Q: What does r²SCAN give for Ge6 La1 Mn4 (Cm)?
A: The volume is 18.3 Å³/atom.

Task: estimate the r2SCAN+rVV10 result for La2GeP (Cmcm).
Answer: mean Bader basin volume (La) 24.0 Å³, mean Bader basin volume (Ge) 28.9 Å³ and mean Bader basin volume (P) 32.9 Å³